diamond (space group Fd-3m) doped with 0.781 at.% substitutional nitrogen on carbon sites (1.4×10²¹ atoms/cm³), periodically repeated neutral impurity with 3m point symmetry, at the pure host's r2SCAN lattice constants, SOC not included by r2SCAN (remark: not checked against measurements) -> total magnetic moment per dopant 1 μ_B, spin magnetic moment at the N site 0.17 μ_B, magnetic moment on the ligands of N 0.41 μ_B
C2/m β-Ga2O3 with 8.33% Ta-for-Ga substitution (3.2×10²¹ dopants per cm³), periodically repeated neutral dopants, site with 6 O neighbors, r2SCAN lattice constants of the pristine host, no SOC by LAK on r2SCAN geometries (remark: not checked against measurements; dopant states pin the Fermi level, so the carrier count is an estimate) -> total magnetic moment per dopant 1.34 μ_B, spin magnetic moment at the Ta site 0.95 μ_B, magnetic moment on the ligands of Ta 0.02 μ_B